When the Mo adatom on Mo/Si-terminated A15 Mo3Si(211) (bulk-truncated surface, most stable termination) is calculated with r2SCAN meta-GGA (remark: not checked against measurements; this ideal face wouldn't be stable in equilibrium), the Vineyard attempt frequency across [01-1] is 7.2 THz and the magnitude of the imaginary mode frequency at the saddle point for the hop across [01-1] is 1.3 THz. When Al on the Hf sublattice at the 180° domain boundary on (010) in polar orthorhombic HfO2 (Pca2_1, No. 29) (tetragonal mode in phase across the wall, in-register polar layers, -1 charge state, defect position (0, 0, 0) in nonpolar parent cell units, one defect every 53 Å² of wall, non-crossing wall motion (O within its cation tetrahedron)) is calculated with HSE06 on r2SCAN+rVV10 geometries (remark: not checked against measurements; the wall slides freely from some places; uncorrected for its images' field, which can attract the wall), the largest overall uphill energy for the domain wall to get past the defect, easier of the two directions is 0.572 eV and the maximum cumulative energy rise as the domain wall passes the defect, harder direction is 0.573 eV. When HF adsorbed on bare Ru(0001) (coverage 0.99 per nm², intact) is calculated with r2SCAN+rVV10, the closest bonding distance of adsorbate F to surface Ru is 2.45 angstrom and the largest F-H bond length change upon adsorption is 0.020 angstrom. We ran rev-vdW-DF2 on Cu-substituted Pd(111) (one host atom replaced in the top layer) and found that its signed vertical distance of Cu above the clean slab's top atoms is -0.09 angstrom, its deviation of the copper atom from the regular lattice position is 0.09 angstrom, its closest copper–palladium contact distance is 2.67 angstrom, its Cu Bader charge is 0.23 e and its largest shift in a host atom's position is 0.04 angstrom. When the complexation reaction [In(H2O)6]³⁺ + C2H7NO = [In(C2H7NO)(H2O)4]³⁺ + 2 H2O in water (ligand, in any protonation state: ethanolamine) is calculated with ωB97M-V/SMD//B3LYP-D4 with 12 explicit outer waters plus a DLPNO-CCSD(T) correction found without them (remark: the same calculation in ωB97M-V/SMD missed its lab check; the method's mean absolute error on like measurements is 2.3 log units; a structure keeps a stray imaginary mode), the log10 of the complex formation constant at 25 °C is 6.2. We ran PBEsol on HSE06 geometries on the Cu interstitial (Cu_i) in corundum (Al2O3) (charge +2, spin 1/2, about Ci symmetry, nucleus: Cu with 6 O at 1.93 to 2.06 Å and 2 Al at 2.25 Å, part of the defect and with the most spin) (remark: transition-metal guests' couplings missed their lab check; the orbital term is left out, and may be large) and found that its b(⁶³Cu) in A∥ = a + 2b is -224 MHz. We ran transition-state theory on r2SCAN+rVV10 on one CH4 molecule in amorphous SiBCN with 8 at.% H (Si28B24N54C8H10 model) (site: one cell's bottleneck, ring: 4 Si, 3 B, 7 N, center to nearest atom of undisturbed glass: 1.54 Å, shortest contact: H–B 1.56 Å) (remark: not checked against measurements; the glass is a bond-switching model; for the intact gas, which may also react with the glass; uncertain by an order of magnitude or more; a real film may be far more permeable) and found that its log10 of that cell's dilute-gas permeability in mol/(m s Pa) at 200 °C is -69.6 and its log10 of that cell's dilute-gas permeability in mol/(m s Pa) at 400 °C is -53.7. We ran r2SCAN+rVV10 on GaN (wurtzite), Ca content 8.33% and Zr content 8.33% of cation sites ((0001) film, biaxial strain ε = 0%, one quasi-random cation arrangement in a Ga40Ca4Zr4N48 cell) and found that its volume per cation site is 24.14 Å3, its c-to-a ratio is 1.601, its internal parameter u averaged over the cell is 0.3819 and its (σxx + σyy)/2 with z along the plane normal, tensile positive is 0.0 GPa. We ran r2SCAN ΔSCF on r2SCAN+rVV10 geometries on an O atom (in C3H6O; bonded to C, and to Si of the surface; accepting an H bond from O) of reacted acetone (inserted into a surface Si-O bond) on amorphous SiO2 surface at a coverage of 4.1 OH per nm² (adsorbate coverage of 0.69 per nm²) (remark: not checked against measurements; one small patch, and a learned potential made the glass; the surface is metastable, as it has a lower form; other products may be lower) and found that its core-level O 1s binding-energy shift (relative to O bonded to C in gaseous acetone) is 0.63 eV, its initial-state part of the O 1s shift (relative to O bonded to C in gaseous acetone) is 1.74 eV and its final-state (screening) part of the O 1s shift (relative to O bonded to C in gaseous acetone) is -1.11 eV. When wurtzite AlN with Gd on 33.3% of the cation sites ((0001) film at -3% biaxial strain, one quasi-random Al32Gd16N48 cell, uniform polarization reversal through the layered hexagonal structure) is calculated with DFT (PBEsol) (remark: not checked against measurements), the energy barrier to polarisation reversal, ΔEb is 457.4 meV per formula unit and the energy difference between the reversed and initial states at fixed dopant positions is 6.3 meV per formula unit. We ran LAK on r2SCAN geometries on an O atom (bonded to 4 In; 2.65 Å from the defect) at an O vacancy holding one H (charge -1; as H on metal; the missing O was bonded to 2 In and 1 Zn; nearest metals Zn at 1.4 Å, Ga at 1.5 Å, In at 2.4 Å, Zn at 2.9 Å and Zn at 3.5 Å) in amorphous InGaZnO4 (cooled at 3 K/ps) (remark: such values missed their lab check; a learned potential made the glass; metals trap two of the electrons, and in HSE06 such forms are almost never as stable as charge +1) and found that its nuclear quadrupole coupling constant C_Q of ¹⁷O is -2.23 MHz. We ran CCSD(T)//ωB97X-D3(BJ) on gaseous Pt(PMe3) (name: (trimethylphosphine)platinum) (remark: not checked against measurements; more diffuse functions might bind the anion more) and found that its adiabatic electron affinity EA_ad is 0.27 eV and its VDE of the anion is 0.34 eV. When intralayer W interstitial in free-standing monolayer 2H-WTe2 is calculated with r2SCAN+rVV10 (remark: such values missed their lab check), the (+1/0) donor level above the valence band is 0.17 eV, the (+1/0) donor level below the conduction band is 1.00 eV, the ε(+1/0) − E_vac is -4.71 eV, the (0/-1) acceptor level above the valence band is 1.21 eV, the (0/-1) acceptor level below the conduction band is -0.03 eV and the ε(0/-1) − E_vac is -3.67 eV. When the Mg-N pair (MgSi–NC) in 4H-SiC (space group #186) (4H polytype, charge -1, Cs symmetry, local vibrational mode: the 2nd highest of 2, in a phonon gap) is calculated with PBEsol at r2SCAN's lattice (remark: its lab check passed, but had no case like this), the harmonic frequency is 703 cm^-1. When the aqueous equilibrium [GeF3(OH)2]⁻ + HF ⇌ [GeF4(OH)(H2O)]⁻ is calculated with LC-ωPBE-D3(BJ)/SMD//B3LYP-D4 with no outer waters (remark: not checked against measurements, and ωB97M-V/SMD's mean absolute error on binding constants is 8.1 log units), the logarithm of the equilibrium constant (log_10 K) at 25 °C is 2.9. We ran r2SCAN+rVV10 on phenol adsorbed on Si0.5Ge0.5(100)-(2×1), with one H on each dimer atom (molecular adsorption, coverage 0.82 nm⁻²) (remark: one random arrangement of the alloy) and found that its deformation energy of the substrate is 0.01 eV, its adsorbate strain energy (distortion/interaction analysis) is 0.00 eV, its interaction energy (E_int) of the distorted fragments, adsorbate and surface is -0.37 eV and its nonlocal dispersion contribution to the adsorption energy is -0.25 eV. When the loss of one H atom from adsorbed CHCH2OH to the Co(0001) surface, leaving CCH2OH* and H* is calculated with optB88-vdW//rev-vdW-DF2 (remark: the same calculation in rev-vdW-DF2 missed its lab check), the activation barrier relative to the adsorbed reactant is 0.27 eV. When Zr on the Hf sublattice at the 180° domain boundary on (100) in polar orthorhombic HfO2 (Pca2_1, No. 29) (tetragonal mode in phase across the wall, in-register polar layers, 0 charge state, defect position (0.5, 0, 0.5) in nonpolar parent cell units, one defect every 51 Å² of wall, non-crossing wall motion (O within its cation tetrahedron)) is calculated with r2SCAN+rVV10 (remark: not checked against measurements; depends on the cell's width), the pristine-wall migration barrier for the same area of wall is 0.308 eV. When the gas-phase reaction between WO2Cl2 and CH3OH yielding the addition product WO(CH3O)(OH)Cl2 is calculated with CCSD(T)//ωB97X-D3(BJ) (remark: not checked against measurements), the enthalpy of reaction at 298 K is -56.1 kJ/mol. We ran DFT-LDA on Ca,Mo-codoped polar orthorhombic ZrO2 (Pca2₁) with 3.12% Ca and 3.12% Mo on the cation sites (cell and ions relaxed to zero stress, single Zr30CaMoO64 SQS cell) and found that its mean static relative permittivity at constant strain is 25.7, its static dielectric constant along the long a axis at fixed strain is 22.2, its εb at fixed strain (static) is 27.7 and its low-frequency dielectric constant along [001], the polar axis, at constant strain is 27.1. When the aqueous equilibrium [Cu(H2O)4]⁺ + C2H8N2 ⇌ [Cu(C2H8N2)(H2O)]⁺ + 3 H2O (ligand, in any protonation state: ethylenediamine) is calculated with PBE0-D3(BJ)/SMD//B3LYP-D4 with 12 explicit outer waters (remark: the same calculation in ωB97M-V/SMD missed its lab check; the method's mean absolute error on like measurements is 2.2 log units; a structure keeps a stray imaginary mode), the log10 of the complex formation constant at 25 °C is 8.1. We ran DFT (PBEsol) on perovskite (SrTiO3)_4 containing 1 Sr-site La and 1 Ti-site Al ((001) film, biaxial strain ε = 0%, minimum-energy configuration among those sampled, P1) (remark: not checked against measurements; for one orientation of the dopants) and found that its lowest zone-centre optical mode frequency (20-atom cell, LO–TO splitting neglected) is 50 cm^-1 and its maximum zone-center optical frequency ω_max for the 20-atom cell excluding LO-TO splitting is 808 cm^-1. We ran CCSD(T)//ωB97X-D3(BJ) on the gas-phase dissociative electron attachment e⁻ + BMe2(OMe) → BMe2⁻ + OCH3 (remark: not checked against measurements) and found that its thermochemical threshold Eth(0 K) is 5.74 eV. We ran r2SCAN on r2SCAN+rVV10 geometries on a surface Ir atom (bonded to 9 Ir, and to S of the adsorbate; 0.1 Å above the adsorbate-free surface's top heavy atom) beside reacted H2S (split into S (on Ir) and 2 × H (on Ir)) on bare Ir(111) (coverage 0.98 per nm²) (remark: other products may be lower) and found that its Bader charge on Ir in the ground state is 0.01 e and its Ir Bader charge (core-hole state, incl. hole charge) is -0.15 e.